1. wurtzite GaN with 16.7% Sc on the cation sublattice, (0001) layer biaxially strained by -3%, one Ga$_{40}$Sc$_8$N$_{48}$ quasirandom cell, no configurational averaging: r2SCAN meta-GGA (remark: not checked against measurements) ε$_⊥$(0) relative to c at fixed strain 9.63, ε$_{zz}$ (static, z ∥ c) at constant strain 11.00
2. CH$_3$OH* → CH$_3$O* + H* on Rh(111) precovered with 3.0 CH$_2$CHCH$_2$/nm², surface cell area 1.01 nm²: RPBE//rev-vdW-DF2 (remark: any barrier to entering the layer is left out) transition-state energy relative to the gas-phase reactant 1.21 eV
3. aqueous conversion of [Zn(C4H4O6)(H2O)5] (octahedral, singlet, ligand bound by 1 carboxyl O, protonated at alcohol O ×2) to [Zn(C4H4O6)(H2O)4] (octahedral, singlet, ligand bound by 2 carboxyl O, protonated at alcohol O ×2), balanced by liquid water; ligand, in any protonation state: L-tartrate: r²SCAN-D4/SMD//B3LYP-D4 with no outer waters (remark: not checked against measurements) change in standard Gibbs free energy at 25 °C 4.3 kJ mol⁻¹
4. reaction Al(acac)Cl* → AlCl* + acac* on Al-terminated RuAl(100), acac: acetylacetonate: optB88-vdW//rev-vdW-DF2 (remark: the same calculation in rev-vdW-DF2 missed its lab check) activation energy from the adsorbed reactant 1.87 eV